DFT results

Crystal  Symmetry  Case  Method  Remark  E_em^vert (e⁻ capture, initial q = +1) [eV]  Vertical defect-to-conduction-band transition energy, initial charge 0 [eV]  Classical (Franck-Condon) emission energy for radiative hole capture at charge 0 [eV]  Vertical valence-band-to-defect transition energy, initial charge +1 [eV]
diamond cubic silicon  #227  Ga–Cr defect pair (Ga_Si–Crᵢ), M_tot = 4 μ_B at q = +1, M_tot = 5 μ_B at q = 0  DD-r2SCAN  such values missed their lab check  0.84  0.96  0.19  0.31